DFT results

AuCs5Sn4 (P-1, No. 2) | r2SCAN | theoretical E_gap 1.22 eV
PON (I-4m2), start: r²SCAN | GW (G₀W₀@r²SCAN) | theoretical E_gap 7.84 eV